Computed values

Task: estimate the DFT-r2SCAN result for In4AlBi3Sb2 [C2].
Answer: ΔE_mix vs. I-4 In4AlSb5 and I-4 In4AlBi5 2.434 meV per atom

Task: estimate the DFT-HSE06 result for In4AlBi4Sb [P1] (remark: doubtful: it includes the strain energy of another functional's geometry).
Answer: ΔE_mix vs. I-4 In4AlSb5 and I-4 In4AlBi5 1.868 meV per atom